Simulation summary

amorphous In-Zn oxide (In:Zn = 1:3), O atom (bonded to 4 Zn; 4.00 Å from the defect) at two interstitial H from a split H2 (charge 0; as one H on metal and a hydroxyl; the metals nearest to either H are Zn at 1.6 Å, Zn at 2.3 Å, Zn at 2.4 Å, Zn at 2.4 Å and Zn at 2.6 Å) by DFT (r2SCAN) (remark: such values missed their lab check; a learned potential made the glass) -> ¹⁷O quadrupole coupling constant (C_Q) -1.78 MHz, electric field gradient asymmetry parameter 0.17
cubic diamond (carbon), (S_C + C_i) complex, defect charge +2, C1 point symmetry by RPBE at r²SCAN's lattice -> minimum C-C bond distance at the defect site 1.308 angstrom
Ta5N6 (P63/mcm), Y_i defect by PBEsol on r²SCAN geometries (remark: not checked against measurements) -> heat of solution of Y from bulk yttrium -0.27 eV
interstitial F in amorphous In-Ga oxide (In:Ga = 1:1), at a site where it rests at charge -1 as a fluoride ion, with F bonded to In at 2.18 Å, In at 2.23 Å, In at 2.28 Å, Fermi level at the conduction band minimum, against ½F2 by HSE06 (relaxed in HSE06) (remark: a learned potential made the glass; not checked against measurements; one site in one model) -> E^f (q = -1) -2.86 eV
gallium zinc oxide (amorphous, 1 Ga per 1 Zn), O atom (bonded to 1 Ga and 3 Zn; 3.36 Å from the defect) at interstitial H (charge -1; as a hydroxyl; nearest metals Ga at 2.5 Å, Zn at 2.6 Å, Zn at 2.8 Å, Zn at 2.8 Å and Ga at 3.1 Å) by HSE06 on r²SCAN geometries (remark: such values missed their lab check; a learned potential made the glass; metals trap two of the electrons; includes a lasting rearrangement of the glass) -> ¹⁷O quadrupole coupling constant (C_Q) 3.88 MHz
Al3Ni2 (P-3m1), Sb_Al defect, most favorable crystallographically distinct site by optB86b-vdW on r²SCAN geometries (remark: not checked against measurements) -> dissolution energy of Sb with elemental bulk Sb and Al as reference states 0.91 eV
interstitial hydrogen in amorphous indium tin zinc oxide (In:Sn:Zn = 1:1:1), -1 charge state, H–Zn and H–In bond lengths 1.64 and 1.85 Å, shortest H···O distance 2.83 Å by DFT (r2SCAN) (remark: a learned potential made the glass; this method's wavenumbers just missed their lab check) -> frequency of the highest harmonic H mode 1688 cm^-1, Bader charge of H -0.42 e
wurtzite gallium nitride, (Li_Ga + H_i) complex, charge 0, spin 1/2, about Cs symmetry, nucleus: Ga with 4 N at 1.93 to 1.98 Å and 1 Li at 2.69 Å, 1.98 Å from the atom with the most spin by r²SCAN on HSE06 geometries -> nuclear quadrupole coupling constant (NQCC) of gallium-69 17.0 MHz, spin-up minus spin-down electron count in the atom's Voronoi cell -0.005 electrons
one Si atom on free-standing h-BN monolayer with a four-atom pore (one N plus its three neighbours removed) lined by 6 substitutional O, at the point of landing by r²SCAN+rVV10 -> absolute height relative to the sheet midplane 1.31 angstrom, Bader charge on Si 0.99 e, closest Si···O contact distance between guest and sheet 1.88 angstrom, closest Si···B contact distance between guest and sheet 2.06 angstrom, maximum atomic displacement Δr_max within the membrane 0.54 angstrom
amorphous phase of GeSe2, reaction Ge-Se + HF → Ge-F + H-Se of one molecule with one Ge-Se bond, after reaction at a typical 2.37 Å bond between the Ge under attack (4 Se neighbors) and the leaving Se (2 Ge neighbors, bond angle 98°) by r²SCAN+rVV10 (remark: a learned potential made the glass) -> Ge···Se separation of the attacked centre and the leaving atom 3.92 angstrom, distance from the molecule-derived F to the attacked Ge site 1.77 angstrom, distance between the F of the molecule and the transferred H 4.27 angstrom, distance between the leaving Se and the transferred H 1.47 angstrom
hafnium diboride (P6/mmm), F hopping between interstitial positions by RPBE on rescaled r²SCAN geometries (remark: not checked against measurements) -> E_m (3D diffusion, without ZPE) 1.87 eV, migration energy E_m for three-dimensional diffusion including r2SCAN ZPE 1.83 eV
low-density amorphous structure of InGaZnO4 at 5.24 grams per cubic centimetre, O atom (bonded to 2 In and 1 Ga; 3.81 Å from the defect) at an O vacancy with one H 2.3 Å away (charge +1; as H on metal; the missing O was bonded to 1 In, 1 Ga and 1 Zn; the metals nearest to the vacant site are In at 2.1 Å, Zn at 2.4 Å, Ga at 3.3 Å, In at 3.5 Å and Zn at 3.7 Å) by DFT (r2SCAN) (remark: not checked against measurements; a learned potential made the glass; includes a lasting rearrangement of the glass; without the cell's charged background, about 0.2 eV higher per unit of positive charge; with the core hole its sign may differ) -> O 1s BE shift (initial state only) vs. mean O BE of the defect-free film -0.38 eV, initial-state ΔBE(O 1s) vs. the same atom without the defect 0.05 eV
yttrium-doped HfO2, antipolar orthorhombic phase (Pbca), 6.25% of cation sites doped, 1.56% of oxygen sites vacant as compensation, in-plane lattice fixed to the polar phase's (001) plane at 0% biaxial strain, most stable orientation of this phase, one Hf30Y2O63 special quasirandom structure by DFT (LDA) (remark: not checked against measurements) -> theoretical band gap (counting any defect levels) 3.90 eV
clean Si(111)-(2×2) adatom–rest-atom surface, surface Si atom (bonded to 3 Si, and to Cl of the adsorbate; 1.2 Å below the adsorbate-free surface's top heavy atom) beside reacted ZrCl4 (split into Cl3Zr (on Si) and Cl (on Si)), coverage 0.65 × 10¹⁴ cm⁻² by r²SCAN+rVV10 (remark: the real surface's full reconstruction is left out; other products may be lower) -> r(Si-Si) 2.34 angstrom, silicon–chlorine bond distance to the adsorbate 2.09 angstrom
amorphous Ga-Zn oxide (Ga:Zn = 1:2), O atom (bonded to 1 Ga and 3 Zn; 3.74 Å from the defect) at interstitial H (charge -1; as a hydroxyl; nearest metals Zn at 2.4 Å, Ga at 2.6 Å, Zn at 2.6 Å, Ga at 2.6 Å and Zn at 3.0 Å) by LAK on r²SCAN geometries (remark: such values missed their lab check; a learned potential made the glass; metals trap two of the electrons, and in HSE06 such forms are almost never as stable as charge +1) -> ¹⁷O quadrupole coupling constant (C_Q) 2.09 MHz
gas-phase conversion of Ta(CH3)Cl4 to TaCl5 via protonolysis by HCl with release of CH4 by ωB97X-D3(BJ) -> ΔS‡ (298 K, 1 bar, singlet path, vs. separated reactants) -157.0 J/(mol K), zero-point energy correction to the activation enthalpy from separated reactants (singlet pathway) 3.0 kJ mol⁻¹
Se on S's site beside a vacancy of S across the layer in free-standing monolayer 2H-MoS2 by hybrid DFT (HSE06) (remark: not checked against measurements) -> binding energy of the complex for neutral defects (energy cost of separating the pair) -0.09 eV
monoclinic ZrO2 (P21/c), C on O's site next to Y on Zr's site, in its lowest form at each charge by DFT (r2SCAN) (remark: not checked against measurements) -> Ω_rel for q = +2 with E_F at the valence-band maximum 2.4 Å3, defect relaxation volume in charge state +2 at E_F = E_CBM 2.7 Å3
(0001) surface of β-Si3N4 covered by 6.0 NH2 and 6.0 NH per nm², reaction Fe(CO)5 → Fe(CO)4* + CO (neutral ligand's displacement), surface cell area 1.50 nm² by transition-state theory on rev-vdW-DF2//r²SCAN+rVV10 (remark: not checked against measurements) -> log10 of the rate coefficient in s⁻¹ for crossing the barrier out of the adsorbed state at 300 °C 0.2, log10 of the rate coefficient in s⁻¹ for crossing the barrier out of the adsorbed state at 400 °C 2.2
the aqueous cleavage of the Si-O bond of Si(OSiH3)F2-OSiH3 (a cluster model of SiO2) by F⁻, 3 further explicit waters, etchant at 1 mol/L, an alternative to the lowest path found, associative path by r²SCAN-D4/SMD//B3LYP-D4 (remark: this method missed its lab check) -> overall free-energy barrier ΔG‡ (25 °C, largest climb from the reactants or any earlier minimum) 41.4 kJ mol⁻¹
fluorinated rutile TiO2(110), with 5.2 terminal F and 5.2 bridging F per nm², etch step *TiF + HF(g) → *TiF-F + H (on 1 O) (HF splitting its H-F bond), 1.15 nm² cell by r²SCAN+rVV10 (remark: sensitive to the slab's thickness; the surface is metastable, as it has a lower form) -> new Ti–F bond length in the product 1.79 angstrom
VN (P-6m2), Fe migration by the vacancy mechanism, on N's site, paired with a vacancy of N by PBEsol on r²SCAN geometries (remark: not checked against measurements) -> solute–vacancy binding energy (positive = attractive) 1.53 eV
ordered Hf0.5Zr0.5O2 (Pc), Rh_Hf defect, spin-polarized, total moment 1 μB at charge state 0 and 0 μB at charge state -1 by DD-r²SCAN (remark: the host also self-traps holes; such values missed their lab check) -> spectral width of the emission at T = 0 K (h⁺ capture, initial q = -1) 0.51 eV
indium gallium oxide (amorphous, 3 In per 1 Ga), O atom (of a hydroxyl; neighbours In at 2.16 Å (which has 5 O), In at 2.36 Å (7 O), In at 2.47 Å (6 O); H at 0.979 Å; 0.98 Å from the defect) at interstitial H (charge +1; as a hydroxyl; nearest metals In at 2.7 Å, In at 2.7 Å, In at 2.8 Å, In at 2.9 Å and In at 3.0 Å), 1 eV broadening, energies calibrated against the measured ZnO peak by r²SCAN with half a core hole (remark: not checked against measurements; a learned potential made the glass; includes a lasting rearrangement of the glass) -> O K-edge σ_abs at peak 1 of 4 0.74 Mb, O K-edge XAS peak cross-section (peak 2 of 4) 1.24 Mb, photoabsorption cross-section σ at the 3rd of 4 O K-edge peaks 1.49 Mb, peak absorption cross section σ_peak at the oxygen K edge (4th peak out of 4) 0.45 Mb